Calculated properties

WMo2 in #69 / revPBE / atomic volume 16.1 Å³ per atom
MoSTe in #160 / r2SCAN+rVV10 / atomic volume 21.4 Å³ per atom